Simulation summary

- non-crystalline Al₂O₃ with 7.2 surface OH groups per square nanometer, reaction O-H* + MoO2Cl2 → O-MoO2Cl* + HCl at a full inhibitor layer of butylphosphonic acid (bound by BuPO3H2 + OH* → PC4H10O3* + H2O; 5.4 per nm²), 1.11 nm² cell: optB88-vdW//r2SCAN+rVV10 (remark: not checked against measurements; from a constrained structure, not a true saddle; one patch of a glass that a learned potential made; the reference layer relaxed to a lower form; the slab has a lower form) transition-state energy relative to the separated reactants 5.34 eV, transition-state energy relative to the adsorbed state 5.90 eV
- SiHOC(CH₃)(CHC(CH₃)(O)) adsorption on Si-terminated CoSi₂(111): r2SCAN+rVV10//rev-vdW-DF2 (remark: the same calculation in rev-vdW-DF2 missed its lab check) formation energy relative to CH₄(g), H₂O(g), SiH₄(g) and H₂(g) 3.48 eV
- gaseous Hf(SH)4, name: tetrakis(sulfanyl)hafnium: ωB97X-D3(BJ) zero point energy (ZPE) 0.961 eV
- Ge_In with added H near the a-HfO₂/a-In₃GaZn₂O₈ interface, 3.3 Å into the amorphous In3GaZn2O8 from interface 1: HSE06 (remark: one site in one model; its depth differs with its charge; not checked against measurements) H dissociation energy to interstitial H 6.3 Å into a-In₃GaZn₂O₈, E_F at the VBM of a-In₃GaZn₂O₈ -0.34 eV, energy to release H to an interstitial site 6.3 Å into amorphous In₃GaZn₂O₈, Fermi level at mid-gap of amorphous In₃GaZn₂O₈ -0.34 eV, binding energy (positive if bound) relative to interstitial H 6.3 Å into the amorphous In₃GaZn₂O₈, Fermi level at the CBM of amorphous In₃GaZn₂O₈ -0.34 eV